Simulation summary

With HSE06 ΔSCF on r2SCAN geometries, we obtain for the C_O–Zr_Al pair in alpha-Al₂O₃ (R3̄c, No. 167) (charge -1, atom: C with 3 Al at 1.86 to 1.95 Å and 1 Zr at 1.96 Å, part of the defect) (remark: such values missed their lab check) a C 1s core-level shift with respect to C_Al in the +1 charge state of -13.21 eV.
With PBEsol ΔSCF on r2SCAN+rVV10 geometries, we obtain for a C atom (bonded to 2 H, O and C; one of 4 alike) of intact adsorbed Si(OEt)4 on clean m-HfO₂(001) (θ = 0.95 nm⁻²) (remark: not checked against measurements; the surface is metastable, as it has a lower form; partly dissociated, with a bond stretched by over 18%; at best metastable, as a reacted form is lower) a ΔBE C 1s vs. C bonded to 2 H, O and C in Si(OEt)4(g) of -0.09 eV.
Calculations on a C atom (in CH3O; bonded to 3 H and O) of reacted MeOH (split into CH3O (on Ti) and H (on Ti)) on bare Ti(0001) (coverage 0.84 per nm²) with r2SCAN ΔSCF on r2SCAN+rVV10 geometries (remark: not checked against measurements; other products may be lower) yield a core-level C 1s binding-energy shift (relative to C bonded to 3 H and O in gaseous MeOH, after adding the adsorbate-free surface's work function) of -1.49 eV, an initial-state part of the C 1s shift (relative to C bonded to 3 H and O in gaseous MeOH, after adding the adsorbate-free surface's work function) of 1.49 eV and a final-state (screening) part of the C 1s shift (relative to C bonded to 3 H and O in gaseous MeOH, after adding the adsorbate-free surface's work function) of -2.98 eV.
With r2SCAN ΔSCF on r2SCAN+rVV10 geometries, we obtain for a C atom (in C4H15HfN4; bonded to 3 H and N; one of 4 alike) of the adsorbed product of the step N-Hf(NMe2)3* + N2H4 → N-Hf(NMe2)2(NHNH2)* + HNMe2 (earlier: Hf(NMe2)4 binds at N-H and loses NMe2 as HNMe2) on (0001)-oriented β-Si₃N₄ with surface concentrations of 6.0 × 10¹⁴ NH₂/cm² and 6.0 × 10¹⁴ NH/cm² (θ = 0.67 nm⁻²) (remark: not checked against measurements; the product may have lower forms) a core-level C 1s binding-energy shift relative to C bonded to 3 H and N in gaseous Hf(NMe2)4, a mean over 8 such atoms of -1.69 eV, a ground-state (initial-state) contribution to the C 1s binding-energy shift relative to C bonded to 3 H and N in gaseous Hf(NMe2)4, averaged over 8 such atoms of -0.78 eV and a final-state part of the C 1s binding-energy shift vs. the mean of 8 C atoms bonded to 3 H and N in gas-phase Hf(NMe2)4 of -0.91 eV.
Calculations on a C atom (bonded to 3 F and C; C-F 1.35 to 1.36 Å, C-C 1.49 Å) of intact adsorbed hexafluoroacetylacetone (enol) on (111)-oriented TiN with one NH on every N site of the next growth layer (θ = 1.08 nm⁻²) with PBEsol ΔSCF on r2SCAN+rVV10 geometries (remark: not checked against measurements; an idealized termination; a bond of the surface opens) yield a core-level C 1s binding-energy shift (relative to C bonded to 3 F and C in gaseous Hhfac, 1.34, 1.34, 1.34 and 1.52 Å from its heavy neighbours, after adding the adsorbate-free surface's work function) of -4.59 eV.
With all-electron r2SCAN ΔSCF on r2SCAN+rVV10 geometries, we obtain for a C atom (bonded to 2 H and C) of gaseous propene (isolated molecule) an E_B(C 1s) − E_B(C 1s of C bonded to 4 H in gas-phase CH₄) of -0.65 eV.
With r2SCAN ΔSCF on r2SCAN+rVV10 geometries, we obtain for a C atom (in C6H6N; bonded to H and 2 C, and to Ru of the surface; C-C 1.43 to 1.44 Å, C-surface Ru 2.49 Å; one of 2 alike) of the adsorbed product of the step aniline → NHPh* + H* (aniline dissociates at a bond to H) on bare (0001)-oriented ruthenium surface (θ = 0.99 nm⁻²) (remark: not checked against measurements; the product may have lower forms) a core-level C 1s binding-energy shift (relative to C bonded to H and 2 C in gaseous aniline, C-C 1.39 to 1.40 Å, after adding the adsorbate-free surface's work function) of -0.28 eV, an initial-state part of the C 1s shift (relative to C bonded to H and 2 C in gaseous aniline, C-C 1.39 to 1.40 Å, after adding the adsorbate-free surface's work function) of 2.65 eV and a final-state (screening) part of the C 1s shift (relative to C bonded to H and 2 C in gaseous aniline, C-C 1.39 to 1.40 Å, after adding the adsorbate-free surface's work function) of -2.93 eV.
Calculations on a C atom (in a molecule with no bond to the surface; bonded to N and 2 C; C-N 1.35 Å, C-C 1.40 to 1.41 Å) of intact adsorbed benzotriazole on α-cristobalite SiO2(101) with 2.4 OSiMe3 and 2.4 OH per nm² (coverage 0.61 per nm²) with HSE06 ΔSCF on r2SCAN+rVV10 geometries (remark: not checked against measurements; one of several forms of this termination) yield a core-level C 1s binding-energy shift (relative to C bonded to N and 2 C in gaseous benzotriazole, 1.36, 1.39 and 1.41 Å from its heavy neighbours) of -0.81 eV.